(001)-oriented cubic CoPSe surface (#198), film thickness 13.8 Å by PBEsol -> E_vac − E_CBM 4.84 eV
monoclinic Bi5SbS3Te6 (#8), two-dimensional (2D) nanosheet, 2 layers thick by r2SCAN+D3(BJ) (remark: doubtful) -> E_vac − E_CBM 4.39 eV
(010)-oriented monoclinic CaAuBiSe3 surface (#11), film thickness 4.0 Å by HSEsol -> E_vac − E_CBM 3.89 eV
LiCdInSe3 (Cm), (010) surface, 4.2 Å film by HSE06 -> E_vac − E_CBM 3.48 eV
(001)-oriented orthorhombic Ba2PdO3 surface (#71), film thickness 13.2 Å by r2SCAN -> E_vac − E_CBM 2.00 eV
(100)-oriented orthorhombic ordered Ga0.5Al0.5N surface (#33), film thickness 8.2 Å by WC -> E_vac − E_CBM 3.51 eV
(110)-oriented tetragonal Ag2SiAs2 surface (#122), film thickness 14.4 Å by r2SCAN -> E_vac − E_CBM 4.05 eV
ZrTeS4, point defect Nb(Te) in a sheet, 1 of 6 replaced by HLE16 -> E_vac − E_CBM 6.88 eV
(100)-oriented orthorhombic In3PAs2 surface (#44), film thickness 6.4 Å by PBEsol -> E_vac − E_CBM 4.60 eV
(110)-oriented orthorhombic LaCoC2 surface (#38), film thickness 11.8 Å by r2SCAN -> E_vac − E_CBM 2.81 eV
BaSrCl4 (R-3m), (11-20) surface, 5.0 Å film by PBEsol+D3(BJ) -> E_vac − E_CBM 1.66 eV
hexagonal GeI2 (#186), two-dimensional (2D) nanosheet, 1-layer slab by rVV10 -> E_vac − E_CBM 3.95 eV
TlTaF6 (R-3m), (11-20) surface, 7.8 Å film by PBEsol -> E_vac − E_CBM 3.45 eV
(100)-oriented orthorhombic ordered MgS0.5Se0.5 surface (#59), film thickness 3.8 Å by HSE06@PBE -> E_vac − E_CBM 3.15 eV
(010)-oriented orthorhombic ZrSSe surface (#62), film thickness 5.8 Å by TASK -> E_vac − E_CBM 3.69 eV
ordered Mg0.25Zn0.75Te, (11-20)-oriented film, film thickness ~11 Å by r2SCAN -> E_vac − E_CBM 3.07 eV